Calculated properties

DFT-HSE06 gives O vacancy with 2 added F atoms near the amorphous HfO2/amorphous In3GaZn2O8 interface (0.5 Å from interface 2 on the amorphous In3GaZn2O8 side) (remark: one site in one model; not checked against measurements) an energy released on binding 2 free F atoms at constant charge 0 of 9.97 eV.
rev-vdW-DF2 predicts that dissociation of adsorbed cyclo[C(C(CH)(CH2))CH(O)CHC(C)CHCH] into cyclo[C(C(C)(CH2))CH(O)CHC(C)CHCH]* and H* on Ru(0001) (remark: this method missed its lab check) has an ETS − EIS, with the adsorbed reactant as initial state of 0.43 eV.
r2SCAN+rVV10 gives a surface Zn atom (bonded to 4 O; 1.3 Å below the adsorbate-free surface's top heavy atom; one of 2 alike) beside intact adsorbed MeOH on hydroxylated wurtzite ZnO(0001), with 5.6 bridging OH per nm² (coverage 0.92 per nm²) (remark: the slab has an unscreened polarization field; a bond of the surface opens) a shortest Zn–O bond of 1.95 Å and a largest bonded Zn–O distance of 2.04 Å.
optB88-vdW//rev-vdW-DF2 gives SiH2F2(a) → SiH2F(a) + F(a) on the Si-terminated (111) face of CoSi2 (remark: the same calculation in rev-vdW-DF2 missed its lab check) an ETS − EIS, with the adsorbed reactant as initial state of 0.93 eV and an Ea,app (from the gas-phase reactant) of 0.65 eV.
HSE06 + Boltzmann transport with a constant mean free path gives GeNb3S6 (P63/mcm) (r2SCAN structure) (remark: the same calculation in r2SCAN missed its lab check; so anisotropic that a polycrystal's value can lie far from the mean) a 1/(e·abs(mean RH)) at 295 K of 0.552 ×10²² cm⁻³ and a ratio of Hall mobility to mean free path (in nm) at 295 K of 3.21 cm2/V·s.
PBEsol + Boltzmann transport gives Ca2Pd3Ge (R-3m) (remark: the same calculation in r2SCAN missed its lab check) a λa at 295 K, electron mean free path from (ρλ)_a/ρph,a of 14.8 nm, an EMFP at 295 K, ∥ c (ρλ product / phonon-limited resistivity) of 15.5 nm, an a-axis electron mean free path at 295 K (current-weighted average) of 16.3 nm and a current-weighted electron MFP along c at 295 K of 16.5 nm.
B2GP-PLYP-D3(BJ)//ωB97X-D3(BJ) predicts that the gas-phase ion-pair formation e⁻ + TiMe3 → TiMe2⁺ + CH3⁻ + e⁻ (remark: not checked against measurements) has a thermodynamic energy threshold E_thr at 0 K of 9.44 eV.
DD-PBE0 on r2SCAN geometries gives an extra Pb atom in porous organosilicate glass (SiCOH) with two methyl groups to three Si (q = +1, EF = Eg/2 above the VBM, average of the lowest-energy sites of all cells) (remark: not checked against measurements; the glass is a bond-switching model) a solution energy relative to a free lead atom of -1.36 eV.